Computed values

According to r²SCAN, ZrPd4Zn2In in P4/mmm, no. 123 has a first-neighbor distance r(Pd–In) of 2.74 Å, a first-neighbor distance r(Pd–Zn) of 2.74 Å and a first-neighbor distance r(Zr–Pd) of 2.77 Å.
According to r2SCAN+rVV10, Fr2ThSe3 in C2/m, no. 12 has an E_form of -1.8 eV per atom.
At the r²SCAN level, LaPdPt4 in F-43m, no. 216 shows a 400–700 nm absorption cross section per volume of a sphere in water in the small-particle limit of 15 μm²/μm³ and a 700–1350 nm absorption cross section per volume of a sphere in water in the small-particle limit of 4.5 μm²/μm³.
At the r²SCAN level, La3Rh2Ir in C2/m, no. 12 shows a DOS at the Fermi level (SOC included) of 0.34 per eV per atom and a SOC-corrected cohesive energy of 5.54 eV per atom.